DFT results

| Crystal | Space group | System | Functional | Remark | Isotropic ⁷⁷Se hyperfine coupling constant [MHz] | Anisotropic ⁷⁷Se hyperfine coupling constant b (A∥ = a + 2b) [MHz] |
|---|---|---|---|---|---|---|
| alpha-Al<sub>2</sub>O<sub>3</sub> | No. 167 | selenium-for-oxygen substitution, charge +1, spin 1/2, about C2 symmetry, nucleus: Se with 4 Al at 2.18 to 2.33 Å, part of the defect and with the most spin | DD-PBE0 on HSE06 geometries | this charge is never the stable one; the isotropic part lacks core polarization | 23.6 | 396 |